ordered Sn0.4Ge0.6 (space group Imm2) / SOGGA11 / energy of formation 0.0 eV/atom
Ge3Si4C7 (space group R3m) / hybrid DFT (HSE06) / energy of formation 0.0 eV/atom
La2Ni8PtSi (space group Immm) / MS1 (remark: doubtful: it includes the strain energy of another functional's geometry) / energy of formation -0.4 eV/atom
PdPt2Bi2 intermetallic (space group R-3m) / DFT (r2SCAN) / energy of formation -0.2 eV/atom
Sc6P3TeSe2 (space group C2/m) / TM / energy of formation -1.6 eV/atom
TiNbRu2 intermetallic (space group P4/mmm) / DFT (r2SCAN) / energy of formation -0.5 eV/atom
Ge3Si2C3 (space group Fmm2) / DFT (LDA) (remark: doubtful: it includes the strain energy of another functional's geometry) / energy of formation 0.3 eV/atom
In2YCsI4Br2 (space group P1) / DFT-PBEsol / energy of formation -1.3 eV/atom
Sn5S2Te3 (space group Cm) / PET-OMat-S (machine-learned potential) / energy of formation -0.3 eV/atom
B3GaAs4 (space group P3m1) / hybrid DFT (HSE06) (remark: doubtful: it includes the strain energy of another functional's geometry) / energy of formation 0.0 eV/atom
ordered Ti3Al0.5Ga0.5C (space group Fm-3m) / r2SCAN+rVV10 (remark: doubtful: it includes the strain energy of another functional's geometry) / energy of formation -0.7 eV/atom
Ti3IrCuIn3 (space group P-6) / DFT (r2SCAN) / energy of formation -0.4 eV/atom
ScCuGe (scandium copper germanide) (space group P-62m) / r2SCAN+rVV10 / energy of formation -0.7 eV/atom
K2BiF6 (potassium bismuth fluoride) (space group P-3m1) / DFT (r2SCAN) / energy of formation -2.6 eV/atom
LiGaSi (space group P63/mmc) / DFT-PBEsol / energy of formation -0.1 eV/atom
B5N2As3 (space group R3m) / DFT (r2SCAN) / energy of formation 0.1 eV/atom
ZrVAg (space group P4/nmm) / hybrid DFT (HSE06) (remark: doubtful: it includes the strain energy of another functional's geometry) / energy of formation 0.0 eV/atom
ordered In0.25Ga0.75P0.25Sb0.75 (space group Amm2) / PET-MAD-S 1.6 (machine-learned potential) / energy of formation -0.2 eV/atom
ordered SnSi1.5Ge0.5C2 (space group R3m) / PET-OMAD-S (machine-learned potential) / energy of formation 0.4 eV/atom
VRh intermetallic (space group Pm-3m) / optPBE-vdW / energy of formation -0.2 eV/atom
TaAuAg intermetallic (space group P4/nmm) / hybrid DFT (HSE06) (remark: doubtful: it includes the strain energy of another functional's geometry) / energy of formation -0.1 eV/atom
In4N3Sb (space group Pmm2) / DFT (LDA) (remark: doubtful: it includes the strain energy of another functional's geometry) / energy of formation 0.0 eV/atom
LaScCu2O4 (lanthanum scandium copper oxide) (space group P-3m1) / DFT (r2SCAN) / energy of formation -2.4 eV/atom
V5Pt intermetallic (space group Cmmm) / DFT-PBEsol / energy of formation -0.3 eV/atom